compound  symmetry  theory  remark  mean electronic relative permittivity  long-wavelength refractive index (mean over directions)
Ga4AlP4Sb  Imm2  GGA-PBEsol  doubtful  11.52  3.395